Calculated properties

Rh(cyclo[CH2CH2CHCHCH2CHCHCH]) adsorbed on Rh(111) precovered with 4.0 N per nm², periodic surface cell of 1.01 square nanometres by optB88-vdW//rev-vdW-DF2 (remark: the same calculation in rev-vdW-DF2 missed its lab check on clean surfaces) → E_form (ref. Rh(s), CH4(g), H2(g)) 7.25 eV, change in adsorption energy relative to the clean surface (positive = weaker binding) -0.01 eV